Task: estimate the r2SCAN result for SnCd3S3Te (R3m) (remark: without LO-TO splitting).
Answer: maximum zone-center phonon frequency (no LO-TO splitting) 264 cm-1